First-principles data

compound; symmetry; case; theory; calculated bandgap energy [eV]; lab value
PtI2 (platinum diiodide); No. 229; -; HSE; 0.82; -
Li2 O4 Ti1 Zn1; No. 121; -; HSE; 5.55; -
cubic BaCl2; Fm-3m; -; an optimally tuned hybrid with spin-orbit coupling; 8.90; -
F3 Rb1; No. 166; -; B3LYP; 4.77; -
Mn2OCl2; I4/mmm; -; r2SCAN+U; 3.07; -
Ba2Hf3O8; I-4m2; -; r2SCANh; 4.83; -
CuPN2; Pna21; -; r2SCANh; 3.40; -
NaAgS; Fddd; -; HSE; 3.04; -
BiBO3 (bismuth orthoborate); No. 167; -; HSE; 3.72; -
KN2(NH2); Cmme; -; HSE; 2.80; -
I1 K3 P2 Pd1; No. 11; -; r2SCAN+rVV10; 1.21; -
Mn2 Ni1 Pt1 Sb2; No. 122; -; r²SCAN; 0.00; -
Ruddlesden-Popper SrLa2Al2O7; -; -; HSE; 4.38; -
KTl2Cl6; Fd-3m; -; HSE; 0.00; -
LiMgBO3 (lithium magnesium borate); No. 2; -; HSE; 6.66; -
Fe3 Nb3 Re1; No. 191; -; r²SCAN; 0.00; -
Br1 Ir1 Se1; No. 216; -; HSE; 1.95; -
Au1 Cs1 O8 Se2; No. 12; -; HSE; 3.19; -
La4O4S3; Amm2; -; HSE; 3.34; -
B2 LuZn; Pm-3m; -; r²SCAN; 0.00; -
AlPO4 (aluminum orthophosphate); No. 9; -; r2SCAN0; 8.64; AlPO4 (phase not stated): optical gap = 8.1 eV
Bi4(Te2O10)(IO3)2Cl2; Cc; -; HSE; 4.34; -
Na2UF6; P-1; -; r2SCAN+U; 1.89; -
HgCl2 (mercury dichloride); No. 62; -; HSE; 4.11; band gap = 4.4 eV
F6 Ni2 Pd1; No. 162; -; r2SCAN+rVV10; 1.74; -
CaZn2P2; P-3m1; start: r²SCAN; GW (G₀W₀@r2SCAN); 1.75; -
CrSeCl; P3m1; -; r2SCAN+rVV10; 1.82; -
O7 P2 V1; No. 2; -; GGA-PBE; 0.40; -
Ba1 Cs2 I6 Sr1; No. 14; -; HSE; 4.66; -
Ba3 Bi2 Y1; No. 123; spin-unpolarized; r²SCAN; 0.00; -
Al2 F7 K1; No. 139; -; HSE; 7.32; -
Mn1 O4 V1; No. 30; -; r²SCAN; 0.00; -